According to HSE06 on r2SCAN geometries, an O atom (bonded to 1 In, 1 Ga and 2 Zn; 3.50 Å from the defect) at an O vacancy (charge +2; the missing O was bonded to 2 In, 1 Ga and 1 Zn; nearest metals Ga at 2.1 Å, In at 2.4 Å, Zn at 2.6 Å, In at 2.8 Å and Zn at 3.2 Å) in amorphous InGaZnO4 (remark: such values missed their lab check; a learned potential made the glass; includes a lasting rearrangement of the glass) has a quadrupole coupling C_Q of ¹⁷O of 3.16 MHz.

According to ωB97M-V//ωB97X-D3(BJ), gaseous SiN (name: silicon mononitride) has a change in the cation's energy on relaxing from the neutral's geometry of -0.39 eV and a change in the anion's energy on relaxing from the neutral's geometry of -0.01 eV.

According to CCSD(T)//ωB97X-D3(BJ), the reaction MoO2Cl(OH)(g) + e⁻ → MoO2(OH)(g) + Cl⁻(g) (remark: not checked against measurements; some of this molecule's thresholds have a large triples correction) has a thermochemical threshold energy at 0 K of 0.73 eV.

According to r²SCAN, slip by 1/2[1-10] on the (111) plane in InAs (No. 216) (shuffle-set slip, in-plane biaxial strain of +2% (positive = tensile)) (remark: not checked against measurements) has a unstable stacking fault energy (also relaxed sideways) of 819 mJ/m² and a fraction of the slip at the energy's maximum (also relaxed sideways) of 0.5.

At the r2SCAN+rVV10//rev-vdW-DF2 level, the bond scission of adsorbed AlHF2 that gives AlF2* and H* on tungsten (110) (remark: the same calculation in rev-vdW-DF2 missed its lab check) shows an activation barrier from the adsorbed reactant of 0.01 eV and an energy of the transition state relative to the gas-phase reactant of -2.92 eV.

At the r2SCAN with HSE06 band edges level, Er on Zr's site in HfZrO4 (Cmmm) (remark: a further charge may be stable; this method missed its lab check) shows a highest stable charge of 0.00 e and a lowest stable charge of -1 e.

At the r2SCAN+rVV10 level, the reaction SiH4(g) + H* → SiH3* + H2(g) (exchange with a surface group; the molecule's Si atom gives one of its own H atoms to the leaving group, and takes the surface's) at a surface Si atom at a step's edge on 4H-SiC(000-1) with bilayer steps and an adsorbed H layer (A = 2.62 nm² per surface cell) (remark: not checked against measurements) shows an adsorption energy before reaction (negative if bound) of -0.20 eV, a reaction energy (from the separated reactants to the separated products) of 0.21 eV, a reaction energy (from the separated reactants to the adsorbed products, before desorption) of 0.20 eV and a desorption energy of the gaseous product of 0.02 eV.

At the PBE0-D3(BJ)//ωB97X-D3(BJ) level, the gas-phase dissociative ionization e⁻ + Zn(CH2Ph)Cl → ZnCl⁺ + CH2Ph + 2 e⁻ (remark: not checked against measurements) shows a thermochemical threshold energy at 0 K of 11.48 eV.

According to HSE06 ΔSCF on r2SCAN geometries, a sodium substitutional on zinc paired with a hydrogen interstitial defect (Na(Zn)–H(i)) in wurtzite ZnO (charge 0, atom: O with 1 H at 0.98 Å, 3 Zn at 2.10 to 2.11 Å and 1 Na at 2.27 Å, 1.0 Å from the defect) (remark: such values missed their lab check) has a core-level O 1s binding-energy shift (relative to the perfect crystal) of 1.96 eV.

At the GGA-PBEsol level, atomic chlorine adsorbed on the (0001) surface of Ru (No. 194) (Cl in a mid-terrace hcp site, bound to 3 terrace Ru atoms, one Cl per 8.1 Å of step, close-packed A step (square microfacet), unreconstructed vicinal (01-19) surface, alternating A and B steps, mean terrace width 10.5 Å) shows a height above the unrelaxed terrace of 1.82 Å and a shortest Cl-Ru distance of 2.42 Å.

At the binary-encounter-Bethe (BEB) theory on Hartree-Fock orbitals with an ωB97M-V threshold level, gaseous SbH2(SH) (name: dihydrido(sulfanyl)antimony) (remark: not checked against measurements) shows a peak total electron-impact ionization cross section of 9.62 Å² and an electron energy at the peak of the ionization cross section of 56 eV.

At the r²SCAN level, a hafnium substitutional on aluminum paired with an oxygen interstitial (Hf(Al)–O(i)) in alpha-Al2O3 (charge +1, C1 symmetry, local vibrational mode: the highest of 2, mainly a stretch of O-O) shows a share of the mode's kinetic energy (on the defect's O) of 0.54, a share of the mode's kinetic energy (on an O 1.42 Å from the defect's O) of 0.40, a share of the mode's kinetic energy (on an Al 1.73 Å from the defect's O) of 0.04 and an angle of the motion from the c axis (for the defect's O) of 82 degrees.

At the r2SCAN+rVV10 level, the reaction [C4H10N]* + MoO2Cl2 → Cl* + [C4H10N]MoO2Cl* at a full inhibitor layer of butylamine (bound by BuNH2 → C4H10N* + ½ H2; 5.9 per nm²) on Mo(110) (clean surface) (A = 1.54 nm² per cell) (remark: not checked against measurements; other bonds change too) shows a reaction energy (from the separated reactants to the adsorbed products) of -2.75 eV and a reaction energy (from the separated reactants to the separated products) of 0.28 eV.

According to PBEsol + Boltzmann transport with a constant mean free path, TiAs (No. 194) (r2SCAN-optimized geometry) (remark: the same calculation in r2SCAN missed its lab check) has an ordinary weak-field Hall coefficient at 295 K (negative if electron-like) (field along a) of -1.24 ×10⁻¹⁰ m³/C, an ordinary weak-field Hall coefficient at 295 K (negative if electron-like) (field along c) of -4.57 ×10⁻¹⁰ m³/C and an ordinary weak-field Hall coefficient at 295 K (negative if electron-like) (averaged over directions) of -2.35 ×10⁻¹⁰ m³/C.

At the RPBE//rev-vdW-DF2 level, the reaction WCl5(g) + 9/2 SiH2Cl2(g) → WSi2(s) + 5/2 SiCl2(g) + 9 HCl(g) (remark: this method missed its lab check, putting depositions too far uphill) shows an electronic reaction energy of 5.81 eV, a reaction free energy with each gas at 1 bar (200 °C) of 1.84 eV, a reaction free energy with each gas at 1 bar (300 °C) of 1.07 eV and a reaction free energy with each gas at 1 bar (400 °C) of 0.30 eV.

At the r2SCAN ΔSCF on r2SCAN+rVV10 geometries level, a Cl atom (bonded to Hf, and to In of the surface; one of 2 alike) of intact adsorbed HfCl4 on clean InP(110) (coverage 0.68 × 10¹⁴ cm⁻²) (remark: its lab check passed, but had no case like this) shows a core-level Cl 2p3/2 binding energy (from the vacuum level of the adsorbate-free surface, calibrated to one measured line) of 203.87 eV.

At the r2SCAN + T-matrix and Boltzmann transport level, a hydrogen interstitial defect (H(i)) in ZB GaAs (q = +1, n_def = 1 × 10²⁰ cm⁻³, no scattering by free carriers) (remark: this method missed its lab check on dopants that give free carriers; the defect's scattering is probably a little low; rough, as an atom is too loosely held to be harmonic) shows a mean phonon-defect scattering rate from the force-constant change alone (0.5 THz) of 0.046 ns⁻¹, a mean phonon-defect scattering rate from the force-constant change alone (1 THz) of 1.2 ns⁻¹, a mean phonon-defect scattering rate from the force-constant change alone (1.5 THz) of 20 ns⁻¹, a mean phonon-defect scattering rate from the force-constant change alone (2 THz) of 55 ns⁻¹, a mean phonon-defect scattering rate from the force-constant change alone (3 THz) of 24 ns⁻¹ and a mean phonon-defect scattering rate from the force-constant change alone (4 THz) of 4.0 ns⁻¹.

According to PBE0-D3(BJ)//ωB97X-D3(BJ), the gas-phase dissociative ionization e⁻ + PEt2 → PEt⁺ + C2H5 + 2 e⁻ (remark: not checked against measurements) has a thermochemical threshold energy at 0 K of 10.79 eV.

According to GGA-PBEsol, a cluster of 5 Cu atoms on α-cristobalite SiO2(101) with 4.9 surface Cl per nm² (lowest-energy isomer identified, without surface reaction) (remark: the same calculation in r2SCAN+rVV10 missed its lab check; rests on an intact structure that is metastable against reacting with the surface) has an energy to detach one atom as an isolated adatom of 2.41 eV.

According to PBEsol ΔSCF on r2SCAN+rVV10 geometries, an O atom (bonded to H and C) of gaseous 2-dimethylaminoethanol (Hdmae) (gas phase, single molecule) has a core-level O 1s binding energy (from the vacuum level, calibrated to one measured line) of 538.15 eV and a core-level O 1s binding-energy shift (relative to O bonded to 2 H in gaseous H2O) of -1.75 eV.

According to r2SCAN+rVV10, the reaction Si-C + HF → Si-F + H-C of one molecule with one Si-C bond in amorphous SiOCN with 11 at.% H (Si40O40N18C10H14 model) (at one 1.84 Å bond picked for a low transition state, with the attacked Si bonded to 2 O, 1 N and 1 C, and the leaving C to 4 Si at angles of 96°, 103° and 119° to the bond, at the transition state) (remark: the glass is a bond-switching model; other bonds change too; the highest of 2 saddles; the H passes by way of another atom; a higher saddle may lie on the way) has an imaginary wavenumber with the rest of the glass held still of 125 cm-1, a distance from the attacked Si to the leaving C of 2.89 Å, a distance from the attacked Si to the molecule's F of 1.58 Å, a distance from the molecule's F to the transferred H of 3.29 Å and a distance from the leaving C to the transferred H of 2.03 Å.

At the PBE0-D3(BJ) level, the gas-phase reaction ZnCl(NEtMe) → ZnCl + NEtMe shows a Zn-N distance to the leaving ligand in the reactant of 1.793 Å, a total Wiberg-Mayer bond order to the leaving ligand of 0.54, a relaxed force constant of the bond that breaks of 364 N/m, a Bader charge on the leaving ligand in the reactant of -0.49 e and an electronic dissociation energy to unrelaxed fragments of 280 kJ/mol.

According to DFT-LDA, polar o-Hf0.5Zr0.5O2 with 18.8% of the cations replaced by Ti (no applied stress, one quasirandom Hf13Zr13Ti6O64 supercell, single-domain homogeneous reversal by way of the T phase (P4_2/nmc)) (remark: not checked against measurements; the tetragonal structure is distorted) has a switching barrier of 54.3 meV per formula unit, an energy of the reversed state relative to the start, with the dopants left in place of -1.3 meV per formula unit and a spontaneous polarization (half the charge switched along c) of 58.3 μC/cm².

At the r²SCAN level, an O atom (bonded to 3 In and 1 Zn; to 2 In and 1 Zn without the defect; 3.79 Å from the defect) at interstitial H (charge -1; as a hydroxyl; nearest metals Ga at 2.5 Å, In at 2.8 Å, Zn at 2.8 Å, Zn at 3.2 Å and Ga at 3.3 Å) in amorphous phase of In-Ga-Zn-O with 3:1:2 cation stoichiometry (remark: not checked against measurements; a learned potential made the glass; it may ionize in a larger cell; metals trap two of the electrons, and in HSE06 such forms are almost never as stable as charge +1; without the cell's charged background, about 0.2 eV higher per unit of positive charge; with the core hole its sign may differ) shows an initial-state O 1s binding-energy shift (relative to its element's mean in the defect-free film) of -0.05 eV and an initial-state O 1s binding-energy shift (relative to the same atom without the defect) of 0.22 eV.